PBEsol gives the neutral Rb self-interstitial in elpasolite Rb2NaInF6 (supercell size: 30 atoms, reference: pure elements) a defect formation energy of 3.1 eV. MACE-MPA-0 (machine-learned potential) gives a neutral Mn vacancy (next to 3 Ge, 10 Mn and 2 Si) in hexagonal ordered Mn5Ge1.5Si1.5 [P-62m, hexagonal] (supercell size: 32 atoms, reference: pure elements) a defect formation energy of 0.7 eV. HSE06 predicts that a neutral Mg antisite on the Au site in rhombohedral Mg4Au2Sn [R-3m, rhombohedral] (supercell size: 28 atoms, reference: pure elements) (remark: doubtful: it includes the strain energy of another functional's geometry) has a defect formation energy of 1.5 eV. MACE-MPA-0 (machine-learned potential) gives a neutral O vacancy (site 7 of 8) in HfSn2GeO8 [Cm] (36-atom cell, from the pure elements) a defect formation energy of 3.3 eV. r2SCAN+rVV10 predicts that a neutral S vacancy (site 1 of 3) in Pt4S3Te5 [P3m1] (36-atom cell, from the pure elements) has a defect formation energy of 1.7 eV. r2SCAN+SOC gives a neutral Ga vacancy in Ta2IrGa3 [P63/mmc] (36-atom cell, from the pure elements) (remark: doubtful: it includes the strain energy of another functional's geometry) a defect formation energy of 1.3 eV. r2SCAN predicts that a neutral S vacancy (site 2 of 2) in rhombohedral ordered PbS0.75Se0.25 [R-3m, rhombohedral] (supercell size: 32 atoms, reference: pure elements) has a defect formation energy of 2.6 eV. HSE06 gives a neutral Nb antisite on the Ta site in hexagonal Ta2Nb4CN5 [P-6m2, hexagonal] (supercell size: 48 atoms, reference: pure elements) (remark: doubtful: it includes the strain energy of another functional's geometry) a defect formation energy of 0.0 eV. PET-OMat-S+D3(BJ) (machine-learned potential) gives a neutral S vacancy in Al2SSe2 [I41md] (30-atom cell, from the pure elements) a defect formation energy of 3.5 eV. LDA gives a neutral I vacancy (site 1 of 3) in monoclinic ordered MgBr0.5I1.5 [Pm, monoclinic] (supercell size: 24 atoms, reference: pure elements) (remark: doubtful: it includes the strain energy of another functional's geometry) a defect formation energy of 3.9 eV. PBEsol predicts that a neutral Ti vacancy in tetragonal ZrTiCu2Si4 [P4mm, tetragonal] (supercell size: 32 atoms, reference: pure elements) has a defect formation energy of 3.7 eV. r2SCAN+D3(BJ)-ATM gives a neutral Au interstitial in Zr4AuGa [P4/mcc] (24-atom cell, from the pure elements) (remark: doubtful: it includes the strain energy of another functional's geometry) a defect formation energy of 1.8 eV.